Calculated properties

## tetragonal ordered Zr2Ni2Al0.5Ga0.5Sb [I-4, #82]
PET-OMat-S (machine-learned potential) results
ΔHf: -0.69 eV atom⁻¹